With r2SCAN meta-GGA, we obtain for N on O's site next to W on Hf's site in HfZrO4 [Pc] (an ordered alloy, in its lowest form at each charge) (remark: not checked against measurements) a relaxation volume (charge +1, Fermi level at the valence band top) of -2.4 Å³, a relaxation volume (charge +1, Fermi level at the conduction band bottom) of -0.3 Å³, a slope of the formation energy with tensile biaxial strain in the (001) plane (charge +1, Fermi level at the valence band top) of 28 meV/% and a slope of the formation energy with tensile strain under uniaxial stress along [100] (charge +1, Fermi level at the valence band top) of -28 meV/%.
Calculations on an O atom (bonded to 3 Ga at 1.89 to 1.94 Å) (the higher in coupling of 2 such) in amorphous Ga-Zn-O with Ga:Zn = 5:1 (pristine, quenched model 6) with r2SCAN meta-GGA (remark: such values missed their lab check; a learned potential made the glass) yield a quadrupole coupling C_Q of ¹⁷O of 6.81 MHz and a field-gradient asymmetry η of 0.41.